Calculated properties

Q: What does DFT-r2SCAN give for BaMg4Si3 (P4/mmm)?
A: The net spin moment is 0.00 μ_B/atom.

Q: What does r²SCAN+rVV10 give for AgLuSe2 (P3m1)?
A: The net spin moment is 0.00 μ_B/atom.

Task: estimate the r²SCAN+rVV10 result for Rb3AgSn4 (Pmmn).
Answer: net spin moment 0.00 μ_B/atom

Task: estimate the DFT-r2SCAN result for LiZn2 (P6/mmm).
Answer: net spin moment 0.00 μ_B/atom

Task: estimate the r²SCAN+rVV10 result for YAgS2 (P-421m).
Answer: net spin moment 0.00 μ_B/atom

Q: What does vdW-DF-cx give for AuCl (Cmme)?
A: The net spin moment is 0.00 μ_B/atom.

Task: estimate the DFT-r2SCAN result for monoclinic Na3YCl6 (P2_1/c).
Answer: net spin moment 0.00 μ_B/atom

Task: estimate the DFT-r2SCAN result for CdZn4S5 (P3m1).
Answer: net spin moment 0.00 μ_B/atom

Task: estimate the DFT-PBEsol result for CaCu2Al2 (I4/mmm).
Answer: net spin moment 0.00 μ_B/atom

Q: What does r²SCAN+rVV10 give for KGaHF3 (P4bm)?
A: The net spin moment is 0.00 μ_B/atom.

Q: What does DFT-r2SCAN give for RbC2O2 (I4/mmm)?
A: The net spin moment is 0.00 μ_B/atom.

Task: estimate the r²SCAN+rVV10 result for LiPaO3 (R3c).
Answer: net spin moment 0.00 μ_B/atom

Q: What does DFT-r2SCAN give for KAlO2 (Pbca)?
A: The net spin moment is 0.00 μ_B/atom.

Q: What does r²SCAN+U give for Li7NiMo2O10 (P1) (remark: the magnetic order is undecided)?
A: The net spin moment is 0.00 μ_B/atom.

Q: What does r²SCAN+rVV10 give for Au2Tl2Br (I4/mmm)?
A: The net spin moment is 0.00 μ_B/atom.

Q: What does DFT-r2SCAN give for YZrCN (R3m)?
A: The net spin moment is 0.00 μ_B/atom.